Simulation summary

According to hybrid DFT (HSE06), triclinic Na₆(BO₄)(BO₃) (P1̄) has a formation enthalpy of -1.84 eV atom⁻¹.